crystal  case  functional  remark  result
amorphous InGaZnO4 of low density (5.24 g/cm³)  Ga atom (bonded to 4 O; 3.55 Å from the defect) at interstitial H (charge +1; as a hydroxyl; nearest metals Ga at 2.3 Å, Zn at 2.6 Å, In at 2.6 Å, Zn at 3.1 Å and Zn at 3.4 Å)  HSE06 on r2SCAN geometries  such values missed their lab check; a learned potential made the glass  quadrupole interaction constant C_Q of the ⁷¹Ga nucleus 12.9 MHz
amorphous indium gallium zinc oxide with an atomic ratio of In:Ga:Zn = 1:3:6  Ga atom (bonded to 4 O; 3.05 Å from the defect) at an O vacancy (charge 0; the missing O was bonded to 1 Ga and 3 Zn; nearest metals Zn at 2.1 Å, Zn at 2.1 Å, Zn at 2.5 Å, Ga at 2.6 Å and Ga at 3.1 Å)  HSE06 on r2SCAN geometries  such values missed their lab check; a learned potential made the glass  quadrupole interaction constant C_Q of the ⁷¹Ga nucleus 24.8 MHz
glassy Ga2O3  Ga atom (neighbours O at 1.87, 1.91, 1.91 and 2.01 Å; H at 1.72 Å; nearest metal Ga at 2.86 Å; 1.72 Å from the defect) at an O vacancy holding one H (charge -1; as H on metal; the missing O was bonded to 3 Ga; nearest metals Ga at 1.8 Å, Ga at 1.9 Å, Ga at 2.4 Å, Ga at 3.3 Å and Ga at 3.6 Å)  HSE06 on r2SCAN geometries  such values missed their lab check; a learned potential made the glass; metals trap two of the electrons, and in HSE06 such forms are almost never as stable as charge +1  quadrupole interaction constant C_Q of the ⁷¹Ga nucleus -15.8 MHz; EFG asymmetry parameter η 0.84
amorphous indium gallium zinc oxide with an atomic ratio of In:Ga:Zn = 4:2:3  Ga atom (bonded to 4 O and 1 H; to 5 O without the defect; 1.98 Å from the defect) at an O vacancy holding one H (charge +1; as H on metal; the missing O was bonded to 2 In and 2 Ga; nearest metals Ga at 1.8 Å, Ga at 2.1 Å, In at 2.5 Å, In at 2.5 Å and Zn at 3.2 Å)  HSE06 on r2SCAN geometries  such values missed their lab check; a learned potential made the glass  quadrupole interaction constant C_Q of the ⁷¹Ga nucleus 22.8 MHz
amorphous indium gallium zinc oxide with an atomic ratio of In:Ga:Zn = 1:3:2  Ga atom (bonded to 4 O at 1.77 to 1.89 Å), quenched structure 5, no defects  r2SCAN with semicore states  such values missed their lab check; a learned potential made the glass  quadrupole interaction constant C_Q of the ⁷¹Ga nucleus -21.5 MHz
amorphous indium gallium zinc oxide with an atomic ratio of In:Ga:Zn = 2:2:1  Ga atom (bonded to 4 O; 3.41 Å from the defect) at interstitial H (charge +1; as a hydroxyl; nearest metals Ga at 2.4 Å, Zn at 2.5 Å, Ga at 2.5 Å, Ga at 2.8 Å and In at 2.9 Å)  r2SCAN meta-GGA  such values missed their lab check; a learned potential made the glass; includes a lasting rearrangement of the glass  quadrupole interaction constant C_Q of the ⁷¹Ga nucleus -14.4 MHz; EFG asymmetry parameter η 0.57
amorphous indium-gallium oxide (1:5 In:Ga)  Ga atom (bonded to 5 O and 1 H; to 6 O without the defect; 1.98 Å from the defect) at an O vacancy holding one H (charge -1; as H on metal; the missing O was bonded to 3 Ga; nearest metals Ga at 1.9 Å, Ga at 2.0 Å, Ga at 2.6 Å, Ga at 3.2 Å and Ga at 3.4 Å)  LAK on r2SCAN geometries  such values missed their lab check; a learned potential made the glass; metals trap two of the electrons, and in HSE06 such forms are almost never as stable as charge +1  quadrupole interaction constant C_Q of the ⁷¹Ga nucleus 27.0 MHz
amorphous indium-gallium oxide (1:2 In:Ga)  Ga atom (bonded to 4 O at 1.83 to 1.96 Å) (the higher in coupling of 2 such), quenched structure 2, no defects  LAK on r2SCAN geometries  such values missed their lab check; a learned potential made the glass  quadrupole interaction constant C_Q of the ⁷¹Ga nucleus 29.5 MHz
amorphous indium-gallium oxide (1:1 In:Ga)  Ga atom (bonded to 4 O at 1.83 to 1.91 Å), quenched structure 2, no defects  r2SCAN with semicore states  such values missed their lab check; a learned potential made the glass  quadrupole interaction constant C_Q of the ⁷¹Ga nucleus -21.4 MHz
amorphous indium gallium zinc oxide with an atomic ratio of In:Ga:Zn = 1:1:2  Ga atom (bonded to 4 O; 2.39 Å from the defect) at interstitial H (charge -1; as a hydroxyl; nearest metals Ga at 2.4 Å, In at 2.6 Å, Zn at 2.9 Å, Ga at 3.1 Å and Ga at 3.3 Å)  HSE06 on r2SCAN geometries  such values missed their lab check; a learned potential made the glass; metals trap two of the electrons, and in HSE06 such forms are almost never as stable as charge +1; includes a lasting rearrangement of the glass; the sign means little, as η is near 1  quadrupole interaction constant C_Q of the ⁷¹Ga nucleus 20.1 MHz
amorphous indium gallium zinc oxide with an atomic ratio of In:Ga:Zn = 1:4:1  Ga atom (bonded to 5 O; 3.45 Å from the defect) at an O vacancy (charge +2; the missing O was bonded to 1 In and 2 Ga; nearest metals In at 2.2 Å, Ga at 2.7 Å, Ga at 2.8 Å, In at 3.3 Å and Ga at 3.5 Å)  LAK on r2SCAN geometries  such values missed their lab check; a learned potential made the glass  quadrupole interaction constant C_Q of the ⁷¹Ga nucleus 15.9 MHz
amorphous gallium-zinc oxide (1:1 Ga:Zn)  Ga atom (bonded to 4 O; 3.69 Å from the defect) at an O vacancy holding two H (charge 0; as two H on metals; the missing O was bonded to 2 Ga and 1 Zn; nearest metals Ga at 1.8 Å, Zn at 1.9 Å, Ga at 2.2 Å, Zn at 3.2 Å and Ga at 3.2 Å)  r2SCAN meta-GGA  such values missed their lab check; a learned potential made the glass  quadrupole interaction constant C_Q of the ⁷¹Ga nucleus -11.6 MHz; EFG asymmetry parameter η 0.04